Within r2SCAN+rVV10, (cyclopentadienyl)tris(dimethylamido)hafnium adsorbed on a full inhibitor layer of isopropanol (bound by iPrOH → C3H7O* + ½ H2; 3.8 per nm²), less one molecule per cell, on bare Ru(0001) (1.57 nm² cell) (remark: not checked against measurements) is found to have a molecular adsorption energy (negative if bound) of -1.46 eV.
(cyclopentadienyl)tris(dimethylamido)hafnium adsorbed on a full inhibitor layer of isopropanol (bound by iPrOH → C3H7O* + ½ H2; 4.0 per nm²) on bare W(110) (1.48 nm² cell) was studied in optB88-vdW//r2SCAN+rVV10 (remark: not checked against measurements), where its molecular adsorption energy (negative if bound) equals -0.95 eV.
Within r2SCAN+rVV10, FC6H4NH2 adsorbed on a-SiO2 slab with 4.1 surface OH per nm² (lateral cell area: 1.45 nm²) (remark: not checked against measurements; one patch of a glass that a learned potential made; the slab has a lower form) is found to have a molecular adsorption energy (negative if bound) of -1.14 eV.
Bis(ethylcyclopentadienyl)ruthenium adsorbed on a full inhibitor layer of trichloro(propyl)silane (bound by Si(nPr)Cl3 + H* → SiC3H7Cl2* + HCl; 2.6 per nm²), less one molecule per cell, on NH2/NH-terminated amorphous Si3N4 (4.3 NH2/nm², 4.3 NH/nm²) (lateral cell area: 1.16 nm²) was studied in r2SCAN+rVV10 (remark: not checked against measurements; one patch of a glass that a learned potential made; the slab has a lower form), where its molecular adsorption energy (negative if bound) equals -0.75 eV.